Calculated properties

hybrid DFT (HSE06) predicts that the (10-1) Cr2Ag2O7 surface (P-1, #2) (outermost layer O (out of CrO), subsurface O, O, Cr (out of CrO) and CrO, from the bulk band edges) has an electron affinity of 5.7 eV.